Computed values

Task: estimate the DFT-LDA result for CaCo2Si2 (I4/mmm).
Answer: average volume per atom 14.2 A^3/atom

Q: What does PBE0 give for Hg2 S1 Se2 Te1 Zn2 (Pm)?
A: The average volume per atom is 26.6 A^3/atom.